r2SCAN run on zinc-blende ZnSe in F-43m, Ge on Zn's site, charge 0, atom: Se with 3 Zn at 2.44 Å and 1 Ge at 2.67 Å, 2.7 Å from the defect finished: Bader charge of Se (ground state) = -0.80 e, change in the Bader charge of Se (from the perfect crystal) = 0.01 e
transition-state theory on rev-vdW-DF2//r²SCAN+rVV10 run on hydroxylated monoclinic HfO2(001), with 7.6 bridging OH per nm², reaction O-H* + O-GaMe2* → (O)2GaMe* + CH4 (later ligand exchange; following O-H* + GaMe3 → O-GaMe2* + CH4; the grafted Ga is bonded to two O of the surface), 1.06 nm² cell (remark: r2SCAN+rVV10 missed its lab check on barriers; may be largely strain) finished: log10 of the rate constant of crossing the barrier in s⁻¹ (100 °C) = -6.8, log10 of the rate constant of crossing the barrier in s⁻¹ (200 °C) = -2.8, log10 of the rate constant of crossing the barrier in s⁻¹ (300 °C) = -0.2, log10 of the rate constant of crossing the barrier in s⁻¹ (400 °C) = 1.6
HSE06 on r²SCAN geometries run on a-InGaZnO (In:Ga:Zn = 3:1:2), hydroxyl's H at an O vacancy holding two H (charge +2) (remark: such values missed their lab check, which had only other elements; a learned potential made the glass; some sites include a lasting rearrangement of the glass) finished: size of the quadrupole coupling C_Q of ²H (mean over 7 sites) = 0.235 MHz, size of the quadrupole coupling C_Q of ²H (lowest of 7 sites) = 0.140 MHz, size of the quadrupole coupling C_Q of ²H (highest of 7 sites) = 0.306 MHz, scatter (1σ) of the size of the quadrupole coupling C_Q of ²H (over 7 sites) = 0.063 MHz
PBEsol on rescaled r²SCAN geometries run on nickel monosilicide in Pnma, no. 62, unsupported nanowire of diameter 2.04 nm with its axis along [010], made, wire stoichiometry Ni46Si46, 92 atoms in the 1D unit cell finished: density of states at the Fermi level = 0.428 states/(eV atom)
PBEsol run on clean Mo(110), band of the antisymmetric deformation of CH3 bonded to Al (2 modes per cell) at the reacting site after the step AlHMe2 → AlMe2* + H*, 1.1 nm² surface cell (remark: such values missed their lab check in r2SCAN+rVV10; the product may have lower forms) finished: harmonic wavenumber (intensity-weighted mean) = 1362 cm-1
r²SCAN+rVV10 run on (0001) surface of β-Si3N4 terminated by OH (6.0 nm⁻²) and NH (6.0 nm⁻²), etch step (*N)2Si(OH)2 + H2O(g) + H2O(g) → (*N)Si(OH)3 + *NH + H2O(g) (H2O breaking the Si-N back bond, with a second H2O as the proton's relay; once the site has reacted with 1 H2O; the site also has a dative bond to *NH2), cell area 1.50 nm² (remark: the saddle covers only part of the step; the surface is metastable, as it has a lower form) finished: zero-point correction to the activation barrier (from the adsorbed state) = -0.14 eV, zero-point correction to the transition-state energy (relative to the separated reactants) = 0.09 eV
PBEsol run on Q³ α-cristobalite SiO2(101) surface (4.9 SiOH nm⁻²), band of the rock of CH3 bonded to Ga (the higher in wavenumber of 2 such; 2 modes per cell) at the reacting site after the step Hf-O-H* + GaMe3 → Hf-O-GaMe2* + CH4 (earlier: HfCl4 binds at O-H and loses Cl as HCl, then H2O replaces the grafted group's Cl with OH, releasing HCl (three times)), 1.6 nm² surface cell (remark: such values missed their lab check in r2SCAN+rVV10; the product may have lower forms) finished: harmonic wavenumber (intensity-weighted mean) = 738 cm-1
r²SCAN ΔSCF run on indium gallium oxide (amorphous, 1 In per 5 Ga), pristine, quenched model 5 (remark: such values missed their lab check; a learned potential made the glass) finished: change in the mean binding-energy difference O 1s less In 3d (relative to crystalline In2O3) = 0.42 eV, change in the mean binding-energy difference O 1s less Ga 2p (relative to crystalline β-Ga2O3) = -0.15 eV
LAK on r²SCAN geometries run on a-InGaZnO (In:Ga:Zn = 1:4:1), O atom (bonded to 3 Ga; 3.05 Å from the defect) at an O vacancy holding one H (charge -1; as H on metal; the missing O was bonded to 2 Ga; nearest metals Ga at 1.9 Å, Ga at 2.3 Å, Zn at 2.6 Å, Ga at 2.9 Å and Zn at 3.0 Å) (remark: such values missed their lab check; a learned potential made the glass; metals trap two of the electrons, and in HSE06 such forms are almost never as stable as charge +1; the sign means little, as η is near 1) finished: quadrupole coupling C_Q of ¹⁷O = 3.08 MHz
r²SCAN ΔSCF run on amorphous In2O3, O atom (neighbours In at 2.11 Å (which has 6 O), In at 2.14 Å (5 O), In at 2.15 Å (6 O), In at 2.25 Å (6 O)), pristine, quenched model 6 (remark: not checked against measurements; a learned potential made the glass) finished: core-level O 1s binding-energy shift (relative to its element's mean in the defect-free film) = 0.43 eV
RPBE run on ruthenium diffusion along the CSL heterointerface of Cu(111) and β-phase Si3N4(0001), lattices matched 9:1 by surface cells, in-plane rotation 0°, Si3N4 lattice strained to fit by -0.3% and -0.3% (remark: the same calculation in r2SCAN missed its lab check; an idealized interface) finished: migration barrier of the pair of substitutional Ru and a vacancy on Cu sites (along [-101]) = 1.87 eV, migration barrier of the pair of substitutional Ru and a vacancy on Cu sites (along [1-21]) = 1.87 eV
r2SCAN run on amorphous Ga-Zn oxide (Ga:Zn = 1:1), O atom (bonded to 1 Ga and 2 Zn; 2.89 Å from the defect) at an O vacancy (charge 0; the missing O was bonded to 2 Ga and 1 Zn; nearest metals Ga at 1.5 Å, Ga at 1.6 Å, Zn at 2.3 Å, Zn at 3.3 Å and Ga at 3.6 Å) (remark: not checked against measurements; a learned potential made the glass; with the core hole its sign may differ) finished: initial-state O 1s binding-energy shift (relative to its element's mean in the defect-free film) = -0.12 eV, initial-state O 1s binding-energy shift (relative to the same atom without the defect) = -0.03 eV
HSE06 run on diamond-cubic germanium in Fd-3m, no. 227, pair made of a S substitutional and a C substitutional (S_Ge–C_Ge), at the measured lattice, charge +1, spin 1/2, about C3v symmetry, nucleus: Ge with 4 Ge at 2.44 to 2.45 Å, 6.37 Å from the atom with the most spin, mean of 3 alike (remark: the isotropic part lacks core polarization) finished: principal ⁷³Ge hyperfine value (smallest in size) = -1.28 MHz, principal ⁷³Ge hyperfine value (middle in size) = -1.29 MHz, principal ⁷³Ge hyperfine value (largest in size) = -2.33 MHz
LAK ΔSCF on r²SCAN geometries run on amorphous SiO2 between TiN(001) electrodes with 1.7 more O per nm², Si atom (bonded to 2 O at 1.66 to 1.76 Å, 1 N at 1.93 Å and 1 Ti at 2.56 Å; 2.9 Å from the defect's centre; 2.0 Å into the amorphous SiO2 from the electrode's outer plane) at H on O's site (2.0 Å into the amorphous SiO2 from the electrode's outer plane) in a stack (remark: atoms' shifts narrowly missed their lab check; one small model of the interface; the frozen core made Si's shifts 12% too large in test molecules) finished: core-level Si 2p binding-energy shift (relative to the same atom without the defect) = -1.66 eV
r2SCAN run on wurtzite BeO in P63mc, B on Be's site next to B on Be's site, charge -2 (remark: leaves out electrons in basins with no nucleus) finished: Bader charge of O (one atom 1.5 Å from the defect's centre) = -1.68 e, Bader charge of O (one atom 1.7 Å from the defect's centre) = -1.68 e, Bader charge of Be (one atom 1.9 Å from the defect's centre) = 1.69 e, Bader charge of Be (one atom 2.0 Å from the defect's centre) = 1.72 e, Bader charge of Be (one atom 2.3 Å from the defect's centre) = 1.72 e, Bader charge of O (mean over 2 atoms 2.4 Å from the defect's centre) = -1.70 e
HISS run on a Si vacancy near the interface of Al2O3 on 4H-SiC(0001), 0.8 Å into the 4H-SiC from interface 1, the Si face, (0001), of 4H-SiC against Al2O3, at a site bonded to 3 C + 1 O (remark: one site in one model; the defect moves or rebonds away from this site; a broken-symmetry spin state; the same calculation in HSE06 missed its lab check) finished: effective correlation energy U (charge +1) = 0.40 eV
LAK on r²SCAN geometries run on a-InGaZnO (In:Ga:Zn = 2:3:1), O atom (bonded to 2 In, 1 Ga and 1 Zn; 3.89 Å from the defect) at interstitial H (charge +1; as a hydroxyl; nearest metals Zn at 2.5 Å, In at 2.7 Å, Zn at 2.7 Å, In at 2.8 Å and Ga at 3.1 Å) (remark: such values missed their lab check; a learned potential made the glass; includes a lasting rearrangement of the glass) finished: quadrupole coupling C_Q of ¹⁷O = 3.50 MHz
r²SCAN+rVV10 run on shorted parallel-plate capacitor made of (0001)-oriented WZ AlN and (111)-oriented, titanium-terminated TiN electrodes, 8 cation planes thick, rock-salt TiN strained to fit the film, abrupt single-domain model, with 2/3 N added for each outermost cation at its top interface, polarized toward the top interface, at the interface that the polarization points toward (remark: not checked against measurements) finished: distance from the film's outermost cations to the electrode's first plane = 2.88 Å, buckling of the electrode's first plane = 0.00 Å, Bader charge of the nearer half of the electrode = 10.56 e/nm², mean Bader charge of the film's outermost N = -2.15 e, greatest height of the film's N beyond its outermost cations = 1.84 Å
RPBE on r²SCAN geometries run on ditungsten carbide in P-31m, no. 162, Cr_i migration (remark: not checked against measurements) finished: migration barrier (within the (001) plane) = 1.08 eV, migration barrier (in all three dimensions) = 1.63 eV, solution energy at the highest saddle (against bulk Cr) = 5.20 eV
r²SCAN with half a core hole run on a-InGaZnO (In:Ga:Zn = 1:3:6), O atom (neighbours Zn at 1.84 Å (which has 4 O), Zn at 1.87 Å (5 O), Zn at 1.93 Å (5 O)), quenched structure 8, no defects, broadening of 1 eV, energy axis shifted so the ZnO peak matches experiment (remark: not checked against measurements; a learned potential made the glass) finished: peak cross-section of the O K-edge absorption (1st of 3 peaks) = 1.15 Mb, peak cross-section of the O K-edge absorption (2nd of 3 peaks) = 0.60 Mb, peak cross-section of the O K-edge absorption (3rd of 3 peaks) = 0.59 Mb
r²SCAN on HSE06 geometries run on diamond cubic Si in Fd-3m, Au on Si's site next to Te on Si's site, charge +1, spin 1, about C3v symmetry, nucleus: Au with 3 Si at 2.40 Å and 1 Te at 2.74 Å, part of the defect and with the most spin (remark: transition-metal guests' couplings missed their lab check; the ground state is unsure; the orbital term is left out, and may be large) finished: isotropic ¹⁹⁷Au hyperfine coupling a = -54.7 MHz, axial ¹⁹⁷Au hyperfine coupling b (A∥ = a + 2b) = -10.7 MHz
r2SCAN run on zirconium disilicide in Cmcm, no. 63, Fe incorporated on the Zr sublattice (Fe_Zr), Δμi ≤ 0 and vacancy E_f ≥ 0 as the only bounds on the rich limits, no limits from other compounds (remark: not checked against measurements; may not be converged with the cell's size) finished: solution energy (Zr-rich, Fe from bulk Fe) = 3.12 eV, solution energy (Si-rich, Fe from bulk Fe) = 1.53 eV
scalar-relativistic CCSD(T) run on isolated Fe⁰–W⁰ atom pair, b = 0 trajectory on the lowest electronic state found, as a function of relative translational energy (remark: not checked against measurements; lacks spin-orbit coupling, which matters here) finished: distance of closest approach (at 30 eV) = 1.249 Å
transition-state theory on rev-vdW-DF2 with r²SCAN+rVV10's prefactor run on a single In adatom on monolayer 1T-SnS2 (remark: the same calculation in r2SCAN+rVV10 missed its lab check on barriers) finished: rate per path of hopping in the easiest direction (25 °C) = 1.1e+10 s⁻¹, rate per path of hopping in the easiest direction (100 °C) = 2.9e+10 s⁻¹
r²SCAN+rVV10 run on bare Rh(111), band of the bend of CH bonded to two C and Ru (mixed with the C-C stretch of CH bonded to two C and Ru; the 4th highest in wavenumber of 6 such; 2 modes per cell) at the reacting site after the step RuCp2 → Ru(C5H5)* + C5H5*, 1.0 nm² cell (remark: the product may have lower forms) finished: share of the named motion in the band = 55 %
DD-RSH-CAM run on ceria (CeO2) in Fm-3m, no. 225, Au interstitial (Au_i) finished: distance from the Au atom to its nearest neighbour, O (charge +5) = 2.01 Å, distance from the Au atom to its nearest neighbour, O (charge +3) = 2.00 Å, distance from the Au atom to its nearest neighbour, O (charge +1) = 2.43 Å, distance from the Au atom to its nearest neighbour, O (charge 0) = 2.44 Å
ωB97X-D3(BJ) run on transition state of the gas-phase ligand exchange CoCp2 + Al(CH3)3 → Co(CH3)Cp + Al(CH3)2Cp, quartet path, step 1 of 2 finished: magnitude of the imaginary frequency = 98 cm-1, total Hirshfeld charge on the first reactant's atoms = 0.20 e, net spin population on the first reactant's atoms = 2.97
LAK ΔSCF on r²SCAN geometries run on gallium zinc oxide (amorphous, 2 Ga per 1 Zn), Zn atom (neighbours O at 1.83, 1.93 and 1.95 Å; nearest metal Zn at 2.93 Å; 2.17 Å from the defect) at an O vacancy (charge +2; the missing O was bonded to 2 Ga and 1 Zn; nearest metals Zn at 2.2 Å, Ga at 2.9 Å, Ga at 3.4 Å, Ga at 3.4 Å and Zn at 3.4 Å) (remark: not checked against measurements; a learned potential made the glass; includes a lasting rearrangement of the glass; without the cell's charged background, about 0.2 eV higher per unit of positive charge) finished: core-level Zn 2p binding-energy shift (relative to its element's mean in the defect-free film) = 1.08 eV
HSE06 run on tetragonal (P42/nmc) Hf0.5Zr0.5O2 with Y on 12.5% of the cation sites and F on 6.25% of the anion sites, stress-free, one quasi-random Hf14Zr14Y4O60F4 cell (remark: not checked against measurements; the tetragonal cell is distorted, and is tetragonal only on average) finished: calculated band gap (counting any defect levels) = 5.7 eV
HSE06 on r²SCAN geometries run on a-InGaZnO (In:Ga:Zn = 1:1:2), Zn atom (bonded to 4 O at 1.87 to 2.09 Å), pristine, quenched model 7 (remark: such values missed their lab check; a learned potential made the glass) finished: quadrupole coupling C_Q of ⁶⁷Zn = -23.1 MHz
r²SCAN on r²SCAN+rVV10 geometries run on clean Al(111), intact adsorbed TaCl5, adsorption density 0.91 nm⁻² finished: work function with the adsorbate = 5.40 eV
r²SCAN + T-matrix and Boltzmann transport run on 4H-silicon carbide in P63mc, no. 186, Al interstitial (Al_i), 4H host, orientation-averaged, 1×10²⁰ defects per cm³ in charge state +1, scattering by free electrons and holes omitted (remark: this method missed its lab check on dopants that give free carriers; the defect's scattering is probably a little low) finished: lattice thermal conductivity at 200 K = 368 W/(m K), lattice thermal conductivity at 400 K = 146 W/(m K), lattice thermal conductivity at 600 K = 97.8 W/(m K)